DFT results

Formula	Case	Method	Remark	Initial-state In 1s binding-energy shift (relative to its element's mean in the defect-free film) [eV]	Initial-state In 1s binding-energy shift (relative to the same atom without the defect) [eV]
non-crystalline In–Ga–Zn oxide with [In]:[Ga]:[Zn] = 4:1:1	In atom (bonded to 5 O; 3.24 Å from the defect) at an O vacancy (charge +2; the missing O was bonded to 2 In and 1 Ga; nearest metals In at 2.5 Å, Ga at 2.6 Å, In at 2.6 Å, In at 3.2 Å and In at 3.5 Å)	DFT (r2SCAN)	not checked against measurements; a learned potential made the glass; without the cell's charged background, about 0.2 eV higher per unit of positive charge; with the core hole its sign may differ	-0.14	-0.04
amorphous oxide of In and Ga in the atomic ratio 1:5	In atom (neighbours O at 2.04, 2.09, 2.13, 2.13 and 2.39 Å; nearest metal Ga at 3.12 Å; 2.67 Å from the defect) at an O vacancy (charge +2; the missing O was bonded to 1 In and 2 Ga; nearest metals Ga at 2.5 Å, In at 2.7 Å, In at 3.4 Å, Ga at 3.6 Å and Ga at 3.7 Å)	DFT (r2SCAN)	not checked against measurements; a learned potential made the glass; includes a lasting rearrangement of the glass; without the cell's charged background, about 0.2 eV higher per unit of positive charge; with the core hole its sign may differ	0.47	0.44
non-crystalline In–Ga–Zn oxide with [In]:[Ga]:[Zn] = 10:1:1	In atom (bonded to 6 O; to 5 O without the defect; 2.63 Å from the defect) at interstitial H (charge -1; as a hydroxyl; nearest metals In at 2.5 Å, In at 2.6 Å, In at 2.7 Å, In at 2.7 Å and In at 3.0 Å)	DFT (r2SCAN)	not checked against measurements; a learned potential made the glass; it may ionize in a larger cell; metals trap two of the electrons, and in HSE06 such forms are almost never as stable as charge +1; includes a lasting rearrangement of the glass; without the cell's charged background, about 0.2 eV higher per unit of positive charge; with the core hole its sign may differ	0.43	-0.40
amorphous oxide of In and Ga in the atomic ratio 3:1	In atom (bonded to 5 O; to 6 O without the defect; 2.36 Å from the defect) at an O vacancy (charge +2; the missing O was bonded to 4 In; nearest metals In at 2.2 Å, In at 2.4 Å, In at 2.7 Å, In at 2.7 Å and In at 3.3 Å)	DFT (r2SCAN)	not checked against measurements; a learned potential made the glass; includes a lasting rearrangement of the glass; without the cell's charged background, about 0.2 eV higher per unit of positive charge; with the core hole its sign may differ	-0.30	0.28
amorphous oxide of In and Zn in the atomic ratio 5:1	In atom (with a share of the trapped electrons; neighbours O at 2.20, 2.21, 2.23, 2.25 and 2.25 Å; nearest metal In at 2.78 Å; 2.31 Å from the defect) at interstitial H (charge -1; as a hydroxyl; nearest metals Zn at 2.2 Å, In at 2.3 Å, In at 2.6 Å, In at 2.8 Å and In at 3.4 Å)	DFT (r2SCAN)	not checked against measurements; a learned potential made the glass; it may ionize in a larger cell; metals trap two of the electrons, and in HSE06 such forms are almost never as stable as charge +1; without the cell's charged background, about 0.2 eV higher per unit of positive charge; with the core hole its sign may differ	0.15	0.14
amorphous In-Ga oxide (In:Ga = 1:1)	In atom (bonded to 5 O; to 6 O without the defect; 2.53 Å from the defect) at an O vacancy (charge +2; the missing O was bonded to 1 In and 2 Ga; nearest metals Ga at 1.8 Å, Ga at 2.3 Å, In at 2.5 Å, In at 3.1 Å and In at 3.4 Å)	DFT (r2SCAN)	not checked against measurements; a learned potential made the glass; without the cell's charged background, about 0.2 eV higher per unit of positive charge; with the core hole its sign may differ	0.19	0.33
amorphous oxide of In and Ga in the atomic ratio 2:1	In atom (bonded to 5 O; to 6 O without the defect; 2.28 Å from the defect) at an O vacancy (charge +2; the missing O was bonded to 2 In and 1 Ga; nearest metals Ga at 2.1 Å, In at 2.3 Å, In at 2.4 Å, In at 3.4 Å and In at 3.6 Å)	DFT (r2SCAN)	not checked against measurements; a learned potential made the glass; without the cell's charged background, about 0.2 eV higher per unit of positive charge; with the core hole its sign may differ	0.06	-0.14
non-crystalline In–Ga–Zn oxide with [In]:[Ga]:[Zn] = 1:2:1	In atom (bonded to 5 O; to 6 O without the defect; 2.20 Å from the defect) at an O vacancy holding two H (charge +2; as one H on metal and a hydroxyl; the missing O was bonded to 2 In, 1 Ga and 1 Zn; nearest metals Zn at 2.0 Å, In at 2.2 Å, In at 2.3 Å, Ga at 2.5 Å and In at 3.4 Å)	DFT (r2SCAN)	not checked against measurements; a learned potential made the glass; without the cell's charged background, about 0.2 eV higher per unit of positive charge; with the core hole its sign may differ	0.74	1.06
amorphous In2O3 (a-In2O3)	In atom (bonded to 5 O; 3.15 Å from the defect) at interstitial H (charge -1; as H on metal; nearest metals In at 2.1 Å, In at 2.2 Å, In at 2.4 Å, In at 2.5 Å and In at 3.2 Å)	DFT (r2SCAN)	not checked against measurements; a learned potential made the glass; usually not the lowest form at this charge; includes a lasting rearrangement of the glass; without the cell's charged background, about 0.2 eV higher per unit of positive charge; with the core hole its sign may differ	-0.10	-0.01
amorphous In-Ga-Zn oxide (In:Ga:Zn = 3:2:1)	In atom (with a share of the trapped electrons; neighbours O at 2.16, 2.17, 2.21, 2.22 and 2.28 Å; nearest metal In at 2.92 Å; 4.47 Å from the defect) at interstitial H (charge -1; as a hydroxyl; nearest metals Ga at 2.3 Å, Ga at 2.5 Å, In at 2.6 Å, In at 3.1 Å and In at 3.2 Å)	DFT (r2SCAN)	not checked against measurements; a learned potential made the glass; metals trap two of the electrons, and in HSE06 such forms are almost never as stable as charge +1; includes a lasting rearrangement of the glass; without the cell's charged background, about 0.2 eV higher per unit of positive charge; with the core hole its sign may differ	0.04	-0.08
non-crystalline In–Ga–Zn oxide with [In]:[Ga]:[Zn] = 2:3:1	In atom (bonded to 5 O; to 6 O without the defect; 2.86 Å from the defect) at an O vacancy with one H 2.9 Å away (charge -1; as H on metal; the missing O was bonded to 2 In and 2 Ga; the metals nearest to the vacant site are Zn at 0.9 Å, In at 2.2 Å, In at 2.4 Å, Ga at 2.6 Å and Zn at 3.4 Å)	DFT (r2SCAN)	not checked against measurements; a learned potential made the glass; metals trap two of the electrons, and in HSE06 such forms are almost never as stable as charge +1; without the cell's charged background, about 0.2 eV higher per unit of positive charge; with the core hole its sign may differ	0.24	0.25
amorphous oxide of In and Ga in the atomic ratio 1:2	In atom (bonded to 5 O; 3.69 Å from the defect) at an O vacancy holding one H (charge -1; as H on metal; the missing O was bonded to 2 In and 2 Ga; nearest metals In at 1.8 Å, Ga at 2.0 Å, In at 2.1 Å, Ga at 2.5 Å and Ga at 3.7 Å)	DFT (r2SCAN)	not checked against measurements; a learned potential made the glass; metals trap two of the electrons, and in HSE06 such forms are almost never as stable as charge +1; without the cell's charged background, about 0.2 eV higher per unit of positive charge; with the core hole its sign may differ	-0.06	-0.04